Calculated properties

With r²SCAN with independent particles and HSE06's gap, where absorption reaches 1 per μm, we obtain for BaCa2MgSi2O8 [#147] (gap: HSE06, wavelength: 193, thickness: 500) (remark: by direct transitions alone, 0.17 eV above the indirect gap) an absorption onset (α = 1 μm⁻¹) of 7.10 eV. With r²SCAN with independent particles and HSE06's gap, where absorption reaches 1 per μm, we obtain for Al2GeTe [#122] (gap: HSE06, wavelength: 589, thickness: 500) (remark: 0.71 eV above the gap) an absorption onset (α = 1 μm⁻¹) of 2.34 eV. Calculations on Sr2TeF2 [P-3m1] (gap: HSE06, wavelength: 589, thickness: 500) with r²SCAN with independent particles and HSE06's gap, where absorption reaches 1 per μm (remark: 1.12 eV above the gap) yield an absorption onset (α = 1 μm⁻¹) of 3.73 eV. With r²SCAN with independent particles and HSE06's gap, where absorption reaches 1 per μm, we obtain for orthorhombic perovskite calcium hafnate (gap: HSE06, wavelength: 257, thickness: 500) an absorption onset (α = 1 μm⁻¹) of 6.28 eV. With r²SCAN with independent particles and HSE06's gap, where absorption reaches 1 per μm, we obtain for Tl3PaF8 [#221] (gap: HSE06, wavelength: 589, thickness: 500) an absorption onset (α = 1 μm⁻¹) of 4.48 eV. Calculations on GaAlSb2 [#160] (gap: own, wavelength: 589, thickness: 500) with r²SCAN with independent particles and HSEsol's gap, where absorption reaches 1 per μm yield an absorption onset (α = 1 μm⁻¹) of 1.14 eV.